Calculated properties

Formula & Space group & Case & Functional & Cell length a [Å] & Unit-cell edge length b [Å] & Cell parameter along the c axis [Å] & Average bond length at the dopant site (12 nearest neighbors) [Å] & Volume change per atom [%] \\
\hline
Pd5Au2Cu & Pbam & Ni substituting for Pd (site 3 of 3), 1 in 20 & DFT (r2SCAN) & 5.569 & 11.09 & 3.904 & 2.743 & -0.633 \\